Calculated properties

At the HSEsol level, the (100) surface of RuAl3 [P42/mnm] (9.7 Å film) shows a work function of 4.14 eV. At the PBEsol level, a (1 0 0)-oriented Ta2Nb4CN5 surface [C2/m, monoclinic] (d_slab = 16.9 Å) shows a work function of 3.71 eV. At the r2SCAN level, a (1 0 0)-oriented Na2PdSe2 surface [Cmc21, orthorhombic] (d_slab = 5.5 Å) shows a work function of 4.25 eV. At the AM05 level, a (1 1 0)-oriented Sc4PtIn3 surface [P4/mmm, tetragonal] (d_slab = 9.1 Å) shows a work function of 3.21 eV. At the PBEsol level, a (0001)-oriented Ag6Al surface [R-3, rhombohedral] (d_slab = 9.3 Å) shows a work function of 4.70 eV. According to r2SCAN+D3(BJ)+SOC, a (1 0 0)-oriented Ba3Sr surface [C2/m, monoclinic] (d_slab = 12.2 Å) has a work function of 2.29 eV. At the PBEsol level, a (0 1 0)-oriented orthorhombic Cr2B surface (d_slab = 3.6 Å) shows a work function of 4.18 eV. Experiment gives Cr2B (Fddd) a work function of 2.46 eV (extrapolated to 0 K from linear high-temperature dependence). According to r2SCAN+D3(BJ)-ATM, the (110) surface of VMo [Fd-3m] (8.6 Å film) has a work function of 4.66 eV.